Computed values

Crystal & Symmetry & Method & Remark & Energy of formation [eV/atom] & expt. \\
\hline
HfCo2Cu & P4/mmm, tetragonal & DFT (PBEsol) & - & -0.24 & - \\
BeHgCdSe3 & Imm2 & rSCAN & doubtful: it includes the strain energy of another functional's geometry & -0.57 & - \\
Nb3W2Mo & Amm2, orthorhombic & PET-OMat-S (machine-learned potential) & - & -0.05 & - \\
ordered LaHf0.5Zr0.5NO2 & C2, monoclinic & r2SCAN meta-GGA & - & -3.08 & - \\
ordered CuGaS1.5Se0.5 & R3m, rhombohedral & r2SCAN meta-GGA & doubtful: it includes the strain energy of another functional's geometry & -0.37 & - \\
V2CuGa & P4/mmm & DFT (PBEsol) & - & -0.15 & - \\
MgCdHgS3 & P3m1, trigonal & WC & doubtful: it includes the strain energy of another functional's geometry & -0.75 & - \\
Bi3S3O2 & I4/mmm, tetragonal & HSE06+D3(BJ) & - & -0.82 & - \\
NbTiGe & I4/mmm, tetragonal & r2SCAN meta-GGA & - & -0.57 & - \\
V2Pd2C & R-3m & r2SCAN+D3(BJ)-ATM & - & -0.44 & - \\
MgScCu2 & P63/mmc & r2SCAN meta-GGA & - & -0.19 & - \\
Mg2ZnAs2 & P3m1, trigonal & r2SCAN meta-GGA & - & -0.61 & - \\
Mg2CuAl & Amm2, orthorhombic & r2SCAN meta-GGA & - & -0.04 & - \\
CdCo3Al2 & P4/mmm, tetragonal & SCAN+rVV10 & doubtful: it includes the strain energy of another functional's geometry & -0.28 & - \\
In2Te & Cmcm, orthorhombic & PET-OMat-S (machine-learned potential) & - & -0.20 & In2Te (orthorhombic, Pnnm): formation enthalpy = -79.9 kJ/mol (298 K) \\
TlSe-type InGaSe2 & I4/mcm & vdW-DF-cx & - & -0.48 & - \\
HgCd5Se2Te4 & P3m1, trigonal & r2SCAN+D4 & - & -0.53 & - \\
TaNi6Ga & P-6m2, hexagonal & HSE06 hybrid DFT & doubtful: it includes the strain energy of another functional's geometry & -0.24 & - \\
Mo2Ru4AgAl & R-3m, rhombohedral & HSE06 hybrid DFT & - & -0.11 & - \\
SnMo3S6Te2 & P3m1, trigonal & rev-vdW-DF2 & doubtful: it includes the strain energy of another functional's geometry & -0.55 & - \\
BaIn2Sb & P4mm, tetragonal & PET-OMat-S (machine-learned potential) & - & -0.51 & - \\
LaPdZnPb2 & I-4m2, tetragonal & r2SCAN meta-GGA & - & -0.45 & - \\
YPdAlSi2 & I-4m2 & DFT-LDA & - & -0.80 & - \\
MgV2Se4 & C2/m, monoclinic & SevenNet-l3i5 (machine-learned potential) & - & -0.85 & - \\